crystal, space group, theory, remark, result
CoRu7, "P-6m2, #187", DFT (r2SCAN), -, ratio of the second-largest to the largest principal plasma energy 0.98; solar absorptivity of a planar surface 27 %; daylight transmittance at a film thickness of 200 nm 0.00 %; plasmonic quality factor −ε_1/ε_2 at 555 nm 0.24; R at 555 nm 72 %; reflectance difference between polarizations at 555 nm 3 points
Sc2PdIn8, "P4/mmm, #123", DFT (r2SCAN), -, ratio of the second-largest to the largest principal plasma energy 1; solar absorptivity of a planar surface 33 %; daylight transmittance at a film thickness of 10 nm 17 %; plasmonic quality factor −ε_1/ε_2 at 633 nm 0.36; R at 633 nm 67 %; reflectance difference between polarizations at 633 nm 2 points
CrAlB, "Cmcm, #63", DFT (r2SCAN), -, ratio of the second-largest to the largest principal plasma energy 0.75; solar absorptivity of a planar surface 50 %; daylight transmittance at a film thickness of 10 nm 19.7 %; plasmonic quality factor −ε_1/ε_2 at 555 nm 0.00; R at 555 nm 50 %; reflectance difference between polarizations at 555 nm 3 points
Mn2Pd6Cu, "P42/mnm, #136", r²SCAN+rVV10, -, ratio of the second-largest to the largest principal plasma energy 1; solar absorptivity of a planar surface 36 %; daylight transmittance at a film thickness of 10 nm 21 %; plasmonic quality factor −ε_1/ε_2 at 633 nm 0.22; R at 633 nm 60 %; reflectance difference between polarizations at 633 nm 4 points
SnMoO4, "I41md, #109", DFT (r2SCAN), "only rough, in a semimetal", ratio of the second-largest to the largest principal plasma energy 1
BiSc3Te2, "Immm, #71", r²SCAN+D4, -, ratio of the second-largest to the largest principal plasma energy 0.96; solar absorptivity of a planar surface 58 %
ScHfZr4Ge4, "P4/m, #83", DFT (r2SCAN), -, ratio of the second-largest to the largest principal plasma energy 0.76; solar absorptivity of a planar surface 49 %; daylight transmittance at a film thickness of 10 nm 26 %; plasmonic quality factor −ε_1/ε_2 at 633 nm 0.00; R at 633 nm 47 %; reflectance difference between polarizations at 633 nm 1 points
Sc2RhIn, "Fm-3m, #225", r²SCAN+rVV10, -, ratio of the second-largest to the largest principal plasma energy 1; solar absorptivity of a planar surface 46 %; daylight transmittance at a film thickness of 10 nm 50 %; plasmonic quality factor −ε_1/ε_2 at 633 nm 0.00; R at 633 nm 26 %; reflectance difference between polarizations at 633 nm 0 points
HfW3N4, "Pm-3m, #221", DFT (r2SCAN), -, ratio of the second-largest to the largest principal plasma energy 1; solar absorptivity of a planar surface 17 %; daylight transmittance at a film thickness of 10 nm 37 %; plasmonic quality factor −ε_1/ε_2 at 633 nm 3.25; R at 633 nm 89 %; reflectance difference between polarizations at 633 nm 0 points
Zr5Ge3, "P63/mcm, #193", DFT (r2SCAN), -, ratio of the second-largest to the largest principal plasma energy 0.68; solar absorptivity of a planar surface 48 %; daylight transmittance at a film thickness of 10 nm 24 %; plasmonic quality factor −ε_1/ε_2 at 250 nm 0.00; R at 250 nm 40 %; reflectance difference between polarizations at 250 nm 4 points
MgTa2N3, "P63/mcm, #193", DFT (r2SCAN), "only rough, in a semimetal", ratio of the second-largest to the largest principal plasma energy 1
ZrCo3B2, "P6/mmm, #191", r²SCAN+rVV10, -, ratio of the second-largest to the largest principal plasma energy 0.43; solar absorptivity of a planar surface 39 %; daylight transmittance at a film thickness of 10 nm 22 %; plasmonic quality factor −ε_1/ε_2 at 633 nm 0.22; R at 633 nm 62 %; reflectance difference between polarizations at 633 nm 6 points